DFT results

w-AlN:Y with Y at 50% of cation sites, zero stress, one Al₂₄Y₂₄N₄₈ special quasirandom structure (SQS), single-domain by r²SCAN+rVV10 (remark: this method missed its lab check) -> 33 component of the piezoelectric strain tensor d 33.0 pm/V, 31 component of the piezoelectric strain tensor d -13.6 pm/V, 15 component of the piezoelectric strain tensor d -3.8 pm/V, piezoelectric strain coefficient d33,f of a laterally clamped film, along c 15.17 pm/V
SiPh(OMe)3 adsorbed on β-Si3N4(0001) with 6.0 F and 6.0 NH per nm², adsorbed as the whole molecule, 0.67 per square nanometre by ωB97M-V//r²SCAN+rVV10 (remark: not checked against measurements) -> electronic adsorption energy ΔE_ads, exothermic negative -0.85 eV
wurtzite indium(III) nitride in P6₃mc, V_In, charge state -3, free-carrier scattering neglected, defect concentration 1 × 10²⁰ cm⁻³, directionally averaged by PBEsol (partly with r²SCAN force constants) + T-matrix and Boltzmann transport (remark: the same calculation in r2SCAN missed its lab check on dopants that give free carriers; the defect's scattering is probably a little low; the host's gap nearly or wholly closes in this functional; a lower structure may have been missed; this charge state may not be the stable one) -> reduction in lattice thermal conductivity at 300 K 72 %, increase in thermal resistivity at 300 K 23 m K/kW
In₂O₃ in the amorphous state, In atom (neighbours O at 2.11, 2.12, 2.17, 2.20, 2.25 and 2.54 Å; nearest metal In at 3.21 Å; 2.58 Å from the defect) at interstitial H (charge +1; as a hydroxyl; nearest metals In at 2.6 Å, In at 2.6 Å, In at 2.6 Å, In at 3.1 Å and In at 3.5 Å) by LAK on r²SCAN geometries (remark: such values missed their lab check, which had only other elements; a learned potential made the glass) -> C_Q(¹¹⁵In) 215 MHz, quadrupole asymmetry parameter η 0.69
V2Al5Ge5 in Cmcm, r2SCAN structure, axes a < c < b by r²SCAN + Boltzmann transport with a constant mean free path (remark: this method missed its lab check; the mean Hall coefficient's sign depends on the scattering that is assumed; the bands' parts of the mean Hall coefficient nearly cancel, so unequal scattering could change even its sign) -> ordinary low-field Hall coefficient R_H for B ∥ a at 295 K (negative for electrons) 0.820 ×10⁻¹⁰ m³/C, ordinary Hall coefficient R_0 at 295 K in a weak field parallel to b (negative for electron-like carriers) -4.80 ×10⁻¹⁰ m³/C, low-field ordinary R_H (295 K, H ∥ c) 1.80 ×10⁻¹⁰ m³/C, ordinary R_H at 295 K (low-field limit, directional average, negative if electron-like) -0.729 ×10⁻¹⁰ m³/C
gas-phase electron-impact dissociative ionization e + CH₂FCH=CH₂ → H⁺ + CH₂FCCH₂ + 2e, parent molecule: 3-fluoropropene by CCSD(T)//ωB97X-D3(BJ) -> 0 K thermochemical threshold energy 18.26 eV
gas-phase dissociation SiMe(OMe)⁻ → Si(OMe)⁻ + CH3 by ωB97M-V//ωB97X-D3(BJ) (remark: not checked against measurements; more diffuse functions might bind the anion more; the ion is at best metastable) -> energy change on dissociation at 0 K 2.86 eV
trigonal tellurium in P3₁21, Cr interstitial defect (Crᵢ), chemical potentials referenced to the elemental phases by r²SCAN+rVV10 with HSE06 band edges (remark: an unsure finite-size correction; a lower state may be missing; not checked against measurements) -> formation energy with the Fermi level at midgap 0.61 eV, q minimizing the formation energy E_f(q) at E_F = E_g/2 above the VBM 1 e
ordered GeSe₀.₇₅S₀.₂₅ in P1̄, Hf atom occupying a Ge lattice site (HfGe), ordered alloy, Wyckoff site 2i with 1 S and 2 Se neighbors at an average distance of 2.53 Å, chemical potentials of the pure elements by HSE06 (remark: a lower state may be missing; a hybrid suits this metal reservoir poorly; not checked against measurements) -> formation energy with the Fermi level at midgap -1.07 eV, q minimizing the formation energy E_f(q) at E_F = E_g/2 above the VBM 2 e, defect formation energy of the +2 charge state for E_F at the valence band edge -2.54 eV, defect formation energy of the +1 charge state for E_F at the valence band edge -1.76 eV, defect formation energy of the 0 charge state for E_F at the valence band edge -0.74 eV
c-silicon, C–H complex (Cᵢ–Hᵢ), charge 0, C1 symmetry, local vibrational mode: the highest of 7, mainly a stretch of C-H by r2SCAN -> deuterium isotopic shift Δν in the harmonic approximation (D substituted for the defect H) -786.1 cm-1, harmonic H/D frequency ratio with the defect's H replaced by D 1.364, ¹²C→¹³C isotope shift of the harmonic frequency for the defect's C atom -8.3 cm-1
monoclinic zirconium dioxide, C atom occupying a Zr lattice site (CZr), uncharged defect, carbon relaxed away from the ideal site, effectively an interstitial with an adjacent vacancy by HSE06 -> d(C–O) for the 6th closest O atom among the neighbours of C and of its initial site 3.27 Å, C–O stretching force constant for the 6th nearest O among the neighbors of C and of its initial site -1.0 eV/Å², d(C–O) for the 7th closest O atom among the neighbours of C and of its initial site 3.33 Å, C–O stretching force constant for the 7th nearest O among the neighbors of C and of its initial site -0.6 eV/Å², d(C–O) for the 8th closest O atom among the neighbours of C and of its initial site 3.38 Å, C–O stretching force constant for the 8th nearest O among the neighbors of C and of its initial site -0.6 eV/Å²
hexagonal close-packed Ru(112̄0) with one N adsorbate per cell, surface unit cell of area 80 Å² by r2SCAN (remark: not checked against measurements) -> share of surface-reflected electrons that conserve k∥ 0.68, probability of electron reflection into another band 0.51